Computed values

Formula, System, Functional, Wiberg bond order between the central Ge and the leaving Sn, IAO partial charge of the central Ge [e], IAO atomic charge on the departing Sn atom [e]
the second intermediate in the aqueous oxidation of the Ge-Sn bond of GeF3-SnH3 (a cluster model of GeSn) by HO2⁻, "3 further explicit waters, etchant at 1 mol/L, multistep oxidation; at this point: adduct", ωB97M-V/SMD//B3LYP-D4, 0.85, 1.35, 0.49